DFT results

Au2 Ba1 O2 (No. 141) / DFT (r2SCAN) / average O 1s screening shift: 0.72 eV